{"compound": "hydroxylated m-ZrO2(-111) at a bridging OH coverage of 4.5 nm⁻²", "system": "surface Zr atom (bonded to 7 O, and to N of the adsorbate; 1.1 Å below the adsorbate-free surface's top heavy atom) beside the adsorbed product of the step O-H* + O-Hf(C5H5)(NMe2)2* → (O)2Hf(C5H5)(NMe2)* + HNMe2 (earlier: HfCp(NMe2)3 binds at O-H and loses NMe2 as HNMe2), coverage 0.75 per nm²", "method": "r²SCAN ΔSCF on r²SCAN+rVV10 geometries", "remark": "its lab check passed, but had no case like this; its calibration, in a metal, may not carry over; the product may have lower forms; less sure for a transition metal in a compound", "binding energy E_b of the zirconium 3d5/2 level with respect to the vacuum level of the surface without adsorbates (calibrated to one measured line) [eV]": 186.35}